Computed values

| compound | system | functional | remark | core-level Zr 3d5/2 binding energy (from the vacuum level of the adsorbate-free surface, calibrated to one measured line) [eV] |
|---|---|---|---|---|
| hydroxylated (-111) surface of monoclinic ZrO₂ with 4.5 bridging OH groups per nm² | surface Zr atom (bonded to 6 O; 1.4 Å below the adsorbate-free surface's top heavy atom) beside the adsorbed product of the step OH* + MeSO3H → O3SMe* + H2O, adsorption density 0.75 nm⁻² | r2SCAN ΔSCF on r2SCAN+rVV10 geometries | its lab check passed, but had no case like this; its calibration, in a metal, may not carry over; the product may have lower forms; less sure for a transition metal in a compound | 186.49 |